DFT results

MnW (space group Pm3̄m, no. 221) / GGA-PBE (remark: doubtful: it includes the strain energy of another functional's geometry) / energy of mixing from W and Mn in the Im-3m structure: 60.14 meV/atom